[LDA against the same mixture relaxed again] Be2Zr [P6/mmm], compare: mixture: energy above the competing phase assemblage in the local-density approximation = 57 meV/atom
[LDA against the same mixture relaxed again] BiIr2Y5 [I4/mcm], compare: mixture: energy above the competing phase assemblage in the local-density approximation = 27 meV/atom
[LDA against the same mixture relaxed again] Mo3HfO8 [P63mc], compare: mixture: energy above the competing phase assemblage in the local-density approximation = 136 meV/atom
[LDA against the same mixture relaxed again] SnV2C MAX phase, compare: mixture: energy above the competing phase assemblage in the local-density approximation = -26 meV/atom
[LDA against the same mixture] WHfRbCsB2O9 [P21], compare: mixture: energy above the competing phase assemblage in the local-density approximation = 66 meV/atom